LuFe2Si2 (I4/mmm) by PBE → volume per atom 14.5 Å³/atom